When TlCu3SeS [C2/m] is calculated with DFT-PBEsol, the elastic Debye temperature is 186.9 K.